Simulation summary

PBE run on PbCaTi2O6 [P4/mmm], at 4.5 GPa finished: calculated band gap = 1.95 eV